Simulation summary

SevenNet-l3i5 (machine-learned potential) gives GaAuBi2 in R3m an elastic constant C44 of 4.34 GPa, a Poisson's ratio (Hill average) of 0.452, a longitudinal speed of sound in a polycrystal of 2.326 km/s, a transverse speed of sound in a polycrystal of 0.690 km/s and an elastic Debye temperature of 73.14 K.